DFT results

Calculations on orthorhombic MgSbAs (I212121, no. 24) with SevenNet-0 (machine-learned potential) yield a shear modulus (Hill average) of 9.69 GPa, a Young's modulus (Hill average) of 26.51 GPa, a highest zone-centre vibration of the computed cell of 243.0 cm⁻¹, an energy of mixing from MgAs2 and MgSb2 in the I4122 structure of -19.32 meV/atom, a Poisson's ratio (Hill average) of 0.368 and a longitudinal speed of sound in a polycrystal of 3.249 km/s.
With MACE-MPA-0 (machine-learned potential), we obtain for tetragonal Ga4SiGeS2 (I-4, no. 82) a shear modulus (Hill average) of 25.23 GPa, a Young's modulus (Hill average) of 66.41 GPa, a highest zone-centre vibration of the computed cell of 314.5 cm⁻¹, an energy of mixing from Ga2GeS and Ga2SiS in the I-42d structure of -2.795 meV/atom, a Poisson's ratio (Hill average) of 0.316 and a longitudinal speed of sound in a polycrystal of 4.760 km/s.
With PET-OMAD-S (machine-learned potential), we obtain for ZrS2 (P21/m) a shear modulus (Hill average) of 40.32 GPa, a Young's modulus (Hill average) of 103.2 GPa, a Poisson's ratio (Hill average) of 0.280, a longitudinal speed of sound in a polycrystal of 5.477 km/s, a transverse speed of sound in a polycrystal of 3.025 km/s and an elastic Debye temperature of 372.8 K.
With PET-OMAD-S (machine-learned potential), we obtain for VMo2N3 (R32) a shear modulus (Hill average) of 157.4 GPa, a Young's modulus (Hill average) of 407.3 GPa, a highest zone-centre vibration of the computed cell of 568.2 cm⁻¹, an energy of mixing from MoN and VN in the P-6m2 structure of -35.20 meV/atom, a Poisson's ratio (Hill average) of 0.294 and a longitudinal speed of sound in a polycrystal of 8.017 km/s.
With PET-OMat-S (machine-learned potential), we obtain for trigonal Fe2Al3 (P-3m1, no. 164) (remark: not the ground state) a shear modulus (Hill average) of 45.86 GPa, a Young's modulus (Hill average) of 116.7 GPa, an elastic constant C11 of 154.6 GPa, an elastic constant C12 of 81.10 GPa, an elastic constant C13 of 14.13 GPa and an elastic constant C33 of 239.1 GPa.
With MACE-MPA-0+D3(BJ) (machine-learned potential), we obtain for monoclinic As4Se4IBr3 (Cm, no. 8) a shear modulus (Hill average) of 10.13 GPa, a Young's modulus (Hill average) of 26.55 GPa, a highest zone-centre vibration of the computed cell of 249.5 cm⁻¹, an energy of mixing from AsSeBr and AsSeI in the P21/m structure of 0.781 meV/atom and a Poisson's ratio (Hill average) of 0.311.
With PET-OMAD-S (machine-learned potential), we obtain for orthorhombic TiVC (Pmn21, no. 31) a shear modulus (Hill average) of 96.50 GPa, a Young's modulus (Hill average) of 246.6 GPa, a Poisson's ratio (Hill average) of 0.278, a longitudinal speed of sound in a polycrystal of 7.690 km/s, a transverse speed of sound in a polycrystal of 4.265 km/s and an elastic Debye temperature of 625.5 K.
With PBEsol, we obtain for rhombohedral PdPbF6 (R-3m, no. 166) a shear modulus (Hill average) of 16.49 GPa, a Young's modulus (Hill average) of 45.44 GPa, an elastic constant C11 of 68.30 GPa, an elastic constant C12 of 53.65 GPa and an elastic constant C13 of 48.00 GPa.
Calculations on rhombohedral CsNa2LaCl6 (R3, no. 146) with PET-OMAD-S (machine-learned potential) yield a shear modulus (Hill average) of 6.71 GPa, a Young's modulus (Hill average) of 17.54 GPa, an elastic constant C11 of 24.02 GPa, an elastic constant C12 of 10.98 GPa, an elastic constant C13 of 10.81 GPa and an elastic constant C33 of 23.29 GPa.
Calculations on monoclinic K2AcLaTe4 (P2/m, no. 10) with MACE-MPA-0 (machine-learned potential) yield a shear modulus (Hill average) of 14.91 GPa, a Young's modulus (Hill average) of 37.63 GPa, a Poisson's ratio (Hill average) of 0.262, a longitudinal speed of sound in a polycrystal of 3.098 km/s, a transverse speed of sound in a polycrystal of 1.759 km/s and an elastic Debye temperature of 168.7 K.
With PBEsol, we obtain for LiCdAs (P63mc) a shear modulus (Hill average) of 24.10 GPa, a Young's modulus (Hill average) of 62.15 GPa, an elastic constant C11 of 92.29 GPa, an elastic constant C12 of 43.58 GPa, an elastic constant C13 of 24.92 GPa and an elastic constant C33 of 77.35 GPa.
With PBEsol, we obtain for hexagonal MgHg2Se3 (P63mc, no. 186) a shear modulus (Hill average) of 13.34 GPa, a Young's modulus (Hill average) of 36.70 GPa, an elastic constant C11 of 69.14 GPa, an elastic constant C12 of 44.31 GPa, an elastic constant C13 of 35.34 GPa and an elastic constant C33 of 76.03 GPa.
Calculations on tetragonal HfNb3 (P4/mmm, no. 123) with PET-OMAD-S (machine-learned potential) yield a shear modulus (Hill average) of 17.32 GPa, a Young's modulus (Hill average) of 49.73 GPa, an elastic constant C11 of 151.5 GPa, an elastic constant C12 of 123.1 GPa, an elastic constant C13 of 112.6 GPa and an elastic constant C33 of 159.6 GPa.
With SevenNet-0+D3(BJ) (machine-learned potential), we obtain for PbCd3SeS3 (Cm) a shear modulus (Hill average) of 7.95 GPa, a Young's modulus (Hill average) of 22.57 GPa, a highest zone-centre vibration of the computed cell of 259.6 cm⁻¹, an energy of mixing from PbCd3Se4 and PbCd3S4 in the I-42m structure of -1.083 meV/atom, a Poisson's ratio (Hill average) of 0.419 and a longitudinal speed of sound in a polycrystal of 3.278 km/s.
With PBEsol, we obtain for orthorhombic AlInSbBi (Pmm2, no. 25) a shear modulus (Hill average) of 20.35 GPa, a Young's modulus (Hill average) of 52.76 GPa, a Poisson's ratio (Hill average) of 0.297, a longitudinal speed of sound in a polycrystal of 3.454 km/s, a transverse speed of sound in a polycrystal of 1.858 km/s and an elastic Debye temperature of 192.0 K.
Calculations on LiNbO3-type MgTiO3 with rigid-ion Morse (force field) yield a shear modulus (Hill average) of 103.7 GPa, a Young's modulus (Hill average) of 264.2 GPa, an elastic constant C11 of 344.7 GPa, an elastic constant C12 of 127.0 GPa, an elastic constant C13 of 119.3 GPa and an elastic constant C33 of 333.0 GPa.
With MACE-MPA-0 (machine-learned potential), we obtain for orthorhombic ScNi4Al (Cmmm, no. 65) a shear modulus (Hill average) of 69.33 GPa, a Young's modulus (Hill average) of 179.7 GPa, a Poisson's ratio (Hill average) of 0.296, a longitudinal speed of sound in a polycrystal of 6.125 km/s, a transverse speed of sound in a polycrystal of 3.296 km/s and an elastic Debye temperature of 462.4 K.
With MACE-MPA-0 (machine-learned potential), we obtain for monoclinic SnPb5Si4Ge2 (Cm, no. 8) a shear modulus (Hill average) of 13.43 GPa, a Young's modulus (Hill average) of 36.42 GPa, a highest zone-centre vibration of the computed cell of 290.3 cm⁻¹, an energy of mixing from Sn3Si2Ge and Pb3Si2Ge in the Imm2 structure of 10.35 meV/atom, a Poisson's ratio (Hill average) of 0.355 and a longitudinal speed of sound in a polycrystal of 3.040 km/s.
With PET-MAD-S 1.6 (machine-learned potential), we obtain for cubic PbHg3Te4 (P-43m, no. 215) a shear modulus (Hill average) of 4.24 GPa, a Young's modulus (Hill average) of 12.22 GPa, an elastic constant C11 of 41.62 GPa, an elastic constant C12 of 32.52 GPa, an elastic constant C44 of 4.04 GPa and a Poisson's ratio (Hill average) of 0.443.
Calculations on β-W with r2SCAN yield a shear modulus (Hill average) of 146.6 GPa, a Young's modulus (Hill average) of 381.2 GPa, an elastic constant C11 of 634.4 GPa, an elastic constant C12 of 159.1 GPa, an elastic constant C44 of 105.0 GPa and a Poisson's ratio (Hill average) of 0.300. In the lab, W (Im-3m) shows a shear modulus of 150 GPa (soft) and a Young's modulus of 411 GPa (isotropic). In the lab, W (phase not stated) shows a Poisson's ratio of 0.28 (nominal handbook value).
Calculations on trigonal NaPdO6Br (P312, no. 149) with SevenNet-0+D3(BJ) (machine-learned potential) yield a shear modulus (Hill average) of 24.60 GPa, a Young's modulus (Hill average) of 63.31 GPa, an elastic constant C11 of 153.6 GPa, an elastic constant C12 of 80.82 GPa, an elastic constant C13 of 14.17 GPa and an elastic constant C33 of 41.70 GPa.
Calculations on trigonal TiV2CN2 (P3m1, no. 156) with PET-OMat-S (machine-learned potential) yield a shear modulus (Hill average) of 187.9 GPa, a Young's modulus (Hill average) of 465.5 GPa, an elastic constant C11 of 559.6 GPa, an elastic constant C12 of 155.0 GPa, an elastic constant C13 of 125.5 GPa and an elastic constant C33 of 757.3 GPa.
Calculations on cubic Ti7AlN2 (Fm-3m, no. 225) with SevenNet-0 (machine-learned potential) yield a shear modulus (Hill average) of 54.62 GPa, a Young's modulus (Hill average) of 143.1 GPa, an elastic constant C11 of 201.9 GPa, an elastic constant C12 of 86.74 GPa, an elastic constant C44 of 52.72 GPa and a Poisson's ratio (Hill average) of 0.309.
With MACE-MPA-0 (machine-learned potential), we obtain for Pt4TiGa3Ge4 (P-43m) a shear modulus (Hill average) of 24.27 GPa, a Young's modulus (Hill average) of 67.50 GPa, an elastic constant C11 of 125.1 GPa, an elastic constant C12 of 91.85 GPa, an elastic constant C44 of 31.27 GPa and a Poisson's ratio (Hill average) of 0.391.